First-principles data

| formula | symmetry | case | functional | result |
|---|---|---|---|---|
| Sn5SSe3Te | I4mm | under uniaxial strain of +1% in the [001] direction | SOGGA11 | E_strain 1.203 meV per atom; tension-positive uniaxial stress 1.665 GPa |
| zirconium molybdate (ZrMo2O8) | C2/m | under uniaxial strain of +1.6% in the [001] direction | rev-vdW-DF2 | E_strain -0.271 meV per atom; tension-positive uniaxial stress 0.087 GPa |
| B-tantala | - | under uniaxial strain of -1.5% in the [100] direction | DFT-r2SCAN | E_strain 2.464 meV per atom; tension-positive uniaxial stress -4.138 GPa |
| AlNi4U | F-43m | (001)-plane biaxial strain: +3%, cell clamped out of plane | MACE-MPA-0 (machine-learned potential) | E_strain 24.19 meV per atom; mean in-plane stress σ∥ (positive = tensile) 8.637 GPa |